First-principles data

crystal & symmetry & theory & result \\
\hline
tetragonal ScNi2Si3 & #139 & r2SCAN, from the optical spectrum & plasma energy of the free electrons 4.02 eV \\
tetragonal ordered LiBr0.75Cl0.25 & #121 & HSE06, on the structure from r2SCAN+rVV10 & electronic permittivity in HSE06 2.61 \\
LaAl2Si2 & P-3m1 & r2SCAN+rVV10 & volume 21.6 Å³ per atom \\
AlO(OH) & Cmc21 & a switching path (energies and Berry phases in r2SCAN+rVV10) & ideal switching field 44.0 MV/cm \\
hexagonal molybdenum dihydride (MoH2) & #186 & PBEsol, Reuss's bound at 300 K & Reuss bulk modulus at 300 K by PBEsol 198 GPa \\
monoclinic AgAuS & #12 & r2SCAN & electronic permittivity 9.11; lowest optical vibration at Γ 6 cm⁻¹; highest vibration at Γ, with the longitudinal shift 376 cm⁻¹ \\
tetragonal NaAcO & #129 & r2SCAN & energy of formation -2.01 eV per atom \\
monoclinic Rb2MgSiS4 & #5 & r2SCAN & volume 29.0 Å³ per atom \\
hexagonal NaGeAs & #186 & HSE06 & calculated least direct gap 1.24 eV \\
thortveitite-type Ca2As2O7 & C2/m & r2SCAN & hole mass in the heaviest direction 4.20 mₑ; holes' distance to the next band at their edge 0.15 eV; electrons' least distance to the next band, among the states near their edge 2.65 eV; holes' least distance to the next band, among the states near their edge 0.04 eV; distance from the electrons' edge to the other spin's 0.00 eV; distance from the holes' edge to the other spin's 0.00 eV \\
Li4BrCl3 & Pm-3m & r2SCAN & energy of formation -1.97 eV per atom \\
tetragonal YbNiZnSi2 & #119 & phonons alone in r2SCAN, at 300 K & mean free path of electrons at 300 K in r2SCAN 13.3 nm \\